First-principles data

DFT-HSE06 gives erbium replacing calcium in orthorhombic CaGeO3 perovskite (sublattice concentration 1/8) (remark: doubtful) a calculated width of the largest electronic gap close to E_F of 3.596 eV, a net μ_spin per cell of 2.75 μ_B and a maximum spin magnetic moment on a single atom of 2.950 μ_B.
DFT-HSE06 predicts that arsenic replacing selenium in CdHgMg2Se4 (#121) (sublattice concentration 1/16) has a calculated width of the largest electronic gap close to E_F of 1.494 eV and a calculated ε(lowest unoccupied) − ε(highest occupied) of 0.000 eV.
RS-DDH predicts that bismuth replacing hafnium in pyrochlore Gd2Hf2O7 (sublattice concentration 1/8) has a calculated width of the largest electronic gap close to E_F of 2.290 eV, a calculated ε(lowest unoccupied) − ε(highest occupied) of 1.602 eV, a net μ_spin per cell of 57 μ_B and a maximum spin magnetic moment on a single atom of 6.937 μ_B.
revPBE0 predicts that Br6Cd2Sn (#12) has a calculated width of the largest electronic gap close to E_F of 3.895 eV and a calculated ε(lowest unoccupied) − ε(highest occupied) of 3.895 eV.
r²SCAN+D3(BJ)-ATM gives HgSeTeZn (#115) a calculated width of the largest electronic gap close to E_F of 0.316 eV and a calculated ε(lowest unoccupied) − ε(highest occupied) of 0.316 eV.
DFT-HSE06 gives chlorine replacing selenium (site 3 of 3) in SSe3Sr4 (#13) (sublattice concentration 1/12) a calculated width of the largest electronic gap close to E_F of 3.091 eV and a calculated ε(lowest unoccupied) − ε(highest occupied) of 0.000 eV.
DFT-r2SCAN predicts that Na2O6TeTi (#146) has a calculated width of the largest electronic gap close to E_F of 3.225 eV and a calculated ε(lowest unoccupied) − ε(highest occupied) of 3.225 eV.
M08-SO predicts that Cu2MgSe4Si (#31) has a calculated width of the largest electronic gap close to E_F of 4.289 eV and a calculated ε(lowest unoccupied) − ε(highest occupied) of 4.289 eV.